Computed values

DFT (r2SCAN) predicts that the (101) surface of NiCu2Zn3 (P4/mmm) (10.4 Å film) has a DOS within ~0.2 eV of E_F of 0.339 states/eV per atom.
HSE12 gives a (100) film of YCo2BGe (about 7 Å thick (on the ordered crystal's own axes), with Ni for the outermost Co) a DOS within ~0.2 eV of E_F of 0.280 states/eV per atom.
DFT (LDA) predicts that a slab model of the (100) surface of Pd₂SrSi₂ (~8 Å thick) has a DOS within ~0.2 eV of E_F of 0.607 states/eV per atom.
hybrid DFT (HSE06) gives Ag a DOS within ~0.2 eV of E_F of 0.232 states/eV per atom and an average Fermi velocity of 16.27 10⁵ m/s.
DFT (r2SCAN) gives a slab model of the (101) surface of Mn₃N₂ (approximately 11 Å thick, with Cd on the outermost Mn sites) a DOS within ~0.2 eV of E_F of 0.547 states/eV per atom, an electron spin polarization in an energy window around E_F of 16.76 % and a highest spin moment of any atom of 2.983 μ_B.
hybrid DFT (HSE06) predicts that a (1 1 0)-oriented ReNbS₂Te₂ surface (Imm2) (15.3 Å thick film) has a DOS within ~0.2 eV of E_F of 0.276 states/eV per atom.
hybrid DFT (HSE06) predicts that a (0 1 0)-oriented RhRu₅ surface (Cm) (5.4 Å thick film) has a DOS within ~0.2 eV of E_F of 0.983 states/eV per atom.
r2SCAN+rVV10 gives a (1 1 1)-oriented Sn₂NiLa₆ surface (Fm-3m) (11.7 Å thick film) a DOS within ~0.2 eV of E_F of 1.279 states/eV per atom.
WC gives In₃PdRh₂Y₃ (P-62m) a DOS within ~0.2 eV of E_F of 0.674 states/eV per atom.
hybrid DFT (HSE06) predicts that a (10-10)-oriented Pd₂ZrSb surface (P6₃/mmc) (11.5 Å thick film) has a DOS within ~0.2 eV of E_F of 0.216 states/eV per atom.
DFT (r2SCAN) predicts that the (010) surface of CaCuIn2 (Cmcm) (10.6 Å film) has a DOS within ~0.2 eV of E_F of 0.347 states/eV per atom.
DFT (r2SCAN) gives a (0001)-oriented ZnLi₂Si surface (P6₃/mmc) (8.1 Å thick film) a DOS within ~0.2 eV of E_F of 0.097 states/eV per atom.